First-principles data

an O vacancy with added N near the interface of orthorhombic Hf0.5Zr0.5O2(100) on amorphous SiO2, 0.3 Å into the orthorhombic Hf0.5Zr0.5O2 from interface 1
functional: DFT-r2SCAN
remark: one site in one model; a metastable level in HSE06; the passivant doesn't stay bonded at the defect; includes a wider rearrangement of the stack; the same calculation in HSE06 missed its lab check
thermodynamic transition level (+4/+3) with respect to the valence band maximum of orthorhombic Hf0.5Zr0.5O2: 0.73 eV

O vacancy decorated with 2 H atoms in the interfacial region of orthorhombic Hf0.5Zr0.5O2(100) on amorphous Al2O3, 0.0 Å into the amorphous Al2O3 from interface 1
functional: DFT-HSE06
remark: one site in one model; a metastable level; this method missed its lab check
thermodynamic transition level (+1/0) with respect to the valence band maximum of orthorhombic Hf0.5Zr0.5O2: 3.29 eV